DFT results

Crystal; Case; Theory; Remark; Segregation energy from the film's middle (negative if favorable) [eV per Lu]
free-standing (001) slab of polar orthorhombic (Pca21) HfO2 with 6 cation layers; polarization along c, 1×2 surface cell, positive and negative polar surfaces bearing 2 OH⁻ and 2 H⁺ respectively, Lu-doped (2 on Hf sites, with 1 O vacancy, per 52 Å² cell), dopants in the surface cation layer on the negative side; PBEsol on r2SCAN+rVV10 geometries; the same calculation in r2SCAN+rVV10 missed its lab check; -0.093